tungsten on the hafnium site near the a-HfO₂/1L-WSe₂ interface, 5.9 Å from interface 1 in a-HfO₂, coordinated by 7 O
functional: TASK
remark: one site in one model; one charge is only metastable; not converged with the cell's size; the same calculation in HSE06 missed its lab check
defect level (0/-1) above the valence band edge of monolayer WSe₂: 2.21 eV

N vacancy with added H near the interface of h-BN on monolayer WSe₂, 1.9 Å into the h-BN from interface 1
functional: HISS
remark: one site in one model; a metastable level in HSE06; includes a wider rearrangement of the stack; its depth differs with its charge; the same calculation in HSE06 missed its lab check
defect level (+2/+1) above the valence band edge of monolayer WSe₂: 0.24 eV